First-principles data

Crystal; Case; Theory; Remark; Result
net deposition reaction TiI₄ (g) + 4 SiH₄ (g) -> TiSi₂ (s) + 2 SiI₂ (g) + 8 H₂ (g); -; optB88-vdW//rev-vdW-DF2; this method missed its lab check, putting depositions too far uphill; "electronic reaction energy 2.80 eV; reaction free energy with each gas at 1 bar (200 °C) -0.28 eV; reaction free energy with each gas at 1 bar (300 °C) -0.85 eV; reaction free energy with each gas at 1 bar (400 °C) -1.45 eV"
aqueous SiF2-Si on an edge of a ten-atom cage cut from silicon and capped with H, as on a (100) face; dash indicates the target bond, before onset of attack; ωB97M-V/SMD//B3LYP-D4; -; "Si-Si Wiberg bond order (bond to the leaving group) 0.93; intrinsic atomic orbital charge on the central Si 1.21 e; intrinsic atomic orbital charge on the leaving Si -0.04 e; HOMO energy -9.272 eV; LUMO energy (may be a diffuse state) 0.209 eV"